Computed values

- Si(110), with one H on each top Si atom, etch step (*Si)(*SiH)SiF2 + HF(g) → (*SiH)SiF3 + *SiH (HF breaking the Si-Si back bond; once the site has reacted with 1 HF), 1.25 nm² cell: r²SCAN+rVV10 change in the cell's outward dipole (at the transition state, from the surface before the step) -0.10 e Å, Hirshfeld charge of the reacting F atom (at the transition state) -0.06 e, Hirshfeld charge of the reacting H atom (at the transition state) 0.09 e, change in the cell's outward dipole (with the products adsorbed, from the surface before the step) -0.16 e Å